Computed values

At the r2SCAN level, tetragonal PdZn2Al (P4/mmm) shows a mean Bader charge (Pd) of -1.27 e, a mean Bader charge (Zn) of -0.04 e and a mean Bader charge (Al) of 1.36 e.
At the r²SCAN+U level, K3FeV2O8 (P-3m1) shows a mean Bader charge (K) of 0.86 e, a mean Bader charge (Fe) of 2.02 e, a mean Bader charge (V) of 2.24 e and a mean Bader charge (O) of -1.14 e.
At the r2SCAN level, tetragonal Nb3Ir4Zn (P4/mmm) shows a mean Bader charge (Nb) of 1.29 e, a mean Bader charge (Ir) of -1.10 e and a mean Bader charge (Zn) of 0.54 e.
According to r2SCAN, HfZr14Ti (Amm2) has a mean Bader charge (Hf) of -0.10 e, a mean Bader charge (Zr) of 0.03 e and a mean Bader charge (Ti) of -0.39 e.
According to r2SCAN, monoclinic Rb4U3O8(AsO4)2 (P21/m) has a mean Bader charge (Rb) of 0.89 e, a mean Bader charge (U) of 3.06 e, a mean Bader charge (As) of 2.80 e and a mean Bader charge (O) of -1.15 e.
At the r²SCAN+rVV10 level, Ge4Te3Se (R3m) shows a mean Bader charge (Ge) of 0.47 e, a mean Bader charge (Te) of -0.40 e and a mean Bader charge (Se) of -0.67 e.
According to r2SCAN, Ni2RhInB (P4/mmm) has a mean Bader charge (Ni) of 0.00 e, a mean Bader charge (Rh) of -0.47 e, a mean Bader charge (In) of 0.71 e and a mean Bader charge (B) of -0.23 e.
At the r2SCAN level, orthorhombic La3YbO4Se3 (Amm2) shows a mean Bader charge (La) of 2.05 e, a mean Bader charge (Yb) of 1.99 e, a mean Bader charge (O) of -1.37 e and a mean Bader charge (Se) of -0.88 e.
At the r2SCAN level, rhombohedral Li2CaP2O7 (R32) shows a mean Bader charge (Li) of 0.91 e, a mean Bader charge (Ca) of 1.69 e, a mean Bader charge (P) of 3.89 e and a mean Bader charge (O) of -1.61 e.
According to r2SCAN, trigonal SrAlRuO6 (P312) has a mean Bader charge (Sr) of 1.72 e, a mean Bader charge (Al) of 2.59 e, a mean Bader charge (Ru) of 2.39 e and a mean Bader charge (O) of -1.11 e.
At the r²SCAN+rVV10 level, trigonal Nb2Se3S (P3m1) shows a mean Bader charge (Nb) of 1.58 e, a mean Bader charge (Se) of -0.75 e and a mean Bader charge (S) of -0.92 e.
At the r2SCAN level, orthorhombic Pd3In2Sb (Cmcm) shows a mean Bader charge (Pd) of -0.57 e, a mean Bader charge (In) of 0.66 e and a mean Bader charge (Sb) of 0.39 e.
At the r²SCAN+rVV10 level, rhombohedral K3Ce3GeS8 (R-3m) shows a mean Bader charge (K) of 0.82 e, a mean Bader charge (Ce) of 1.95 e, a mean Bader charge (Ge) of 0.93 e and a mean Bader charge (S) of -1.15 e.
According to r²SCAN+rVV10, triclinic C6S4I4 (P-1) has a mean Bader charge (C) of -0.33 e, a mean Bader charge (S) of 0.27 e and a mean Bader charge (I) of 0.22 e.
According to r2SCAN, Sr2Ag2Sn3 (Cmcm) has a mean Bader charge (Sr) of 1.38 e, a mean Bader charge (Ag) of -0.40 e and a mean Bader charge (Sn) of -0.65 e.
According to r²SCAN+rVV10, K4AgCl6 (P4/mnc) has a mean Bader charge (K) of 0.85 e, a mean Bader charge (Ag) of 0.80 e and a mean Bader charge (Cl) of -0.70 e.
At the r²SCAN+rVV10 level, cubic Li6HgI8 (Fm-3m) shows a mean Bader charge (Li) of 0.91 e, a mean Bader charge (Hg) of 0.53 e and a mean Bader charge (I) of -0.75 e.
According to r²SCAN+rVV10, orthorhombic Ca3Ni (Cmcm) has a mean Bader charge (Ca) of 0.98 e and a mean Bader charge (Ni) of -2.95 e.
At the r²SCAN+rVV10 level, monoclinic (H3O)2C2O2N8 (C2/m) shows a mean Bader charge (C) of 1.07 e, a mean Bader charge (H) of 0.68 e, a mean Bader charge (O) of -0.97 e and a mean Bader charge (N) of -0.29 e.
According to r²SCAN+rVV10, antiperovskite Ba3SnO has a mean Bader charge (Ba) of 1.22 e, a mean Bader charge (Sn) of -2.16 e and a mean Bader charge (O) of -1.49 e.
According to r²SCAN+rVV10, rhombohedral FrRbI2 (R-3m) has a mean Bader charge (Fr) of 0.82 e, a mean Bader charge (Rb) of 0.83 e and a mean Bader charge (I) of -0.82 e.
At the r²SCAN+U+rVV10 level, orthorhombic C4H8O8V (Aea2) shows a mean Bader charge (V) of 2.14 e, a mean Bader charge (H) of 0.39 e, a mean Bader charge (C) of 1.09 e and a mean Bader charge (O) of -1.20 e.
At the r2SCAN level, Gd3MgAlS7 (P63) shows a mean Bader charge (Gd) of 1.97 e, a mean Bader charge (Mg) of 1.69 e, a mean Bader charge (Al) of 2.36 e and a mean Bader charge (S) of -1.42 e.
At the r²SCAN+rVV10 level, monoclinic C19H6F6O6 (P21) shows a mean Bader charge (C) of 0.54 e, a mean Bader charge (H) of 0.12 e, a mean Bader charge (O) of -1.16 e and a mean Bader charge (F) of -0.67 e.